Calculated properties

Zr2GeO2 [Cmcm] by DFT (r2SCAN) => ρ 6.64 g/cm³, formation energy with respect to competing phases 75 meV/atom, cohesion energy 6.71 eV per atom, DOS(EF) 0.12 per eV per atom
FePO4 [P-1] by r2SCAN+U => ρ 3.60 g/cm³ [lab value: FePO4 (α, trigonal, P3121): density 3.02 g/cm³]
Cs3FeI4F [Cm] by r2SCAN+U => ρ 4.03 g/cm³, formation energy with respect to competing phases 48 meV/atom
Ti3CdC2 [P-3m1] by DFT (r2SCAN) => ρ 5.82 g/cm³, formation energy with respect to competing phases -14 meV/atom, cohesion energy 5.85 eV per atom, DOS(EF) 0.35 per eV per atom